Simulation summary

formula & symmetry & system & method & ΔE vs. the undeformed cell [meV atom⁻¹] & uniaxial stress (+ tensile, − compressive) [GPa] \\
\hline
Al$_{6}$P$_{5}$As & P-4m2 & under uniaxial strain of +1.6% in the [001] direction & GGA-PBEsol & 1.338 & 1.335 \\